DFT results

| crystal | system | functional | remark | result |
|---|---|---|---|---|
| methylated amorphous SiO2 as a model for SiOCH, with 2.8 Si–CH3 nm⁻² and 1.4 OH nm⁻² | reaction triazole → C2H2N3* + H* (by N-H scission, opening one of the surface's Si-O bonds; triazole = 1,2,4-triazole), surface cell area 1.45 nm², p = 10 Pa | transition-state theory on rev-vdW-DF2//r2SCAN+rVV10 | this method missed its lab check on sticking probabilities; one patch of a glass that a learned potential made; the slab may have a lower form; with estimated vibrations | log10 of the rate constant of the reaction from the adsorbed state in s⁻¹ (250 °C) -7.8 |
| reaction Ru(C2H5)Cp(CO)2* → Ru(C2H4)Cp(CO)2* + H* on Ru(0001) precovered with 7.5 H per nm² | surface cell area 1.59 nm² | harmonic transition-state theory on r2SCAN+rVV10//rev-vdW-DF2 | the same calculation in rev-vdW-DF2 missed its lab check on clean surfaces' barriers; may be too fast, as any rise to the separated fragments isn't counted | log10 of the forward rate constant in s⁻¹ (200 °C) 7.2; log10 of the forward rate constant in s⁻¹ (300 °C) 8.2; log10 of the forward rate constant in s⁻¹ (400 °C) 8.9; log10 of the reaction probability per collision from the gas (300 °C, if the layer doesn't block it) 0.0 |